DFT results

PET-OMat-S (machine-learned potential) run on Cs₂HgS₂ [I4/mmm] finished: elastic constant C44 = 2.35 GPa, Poisson's ratio (Hill average) = 0.322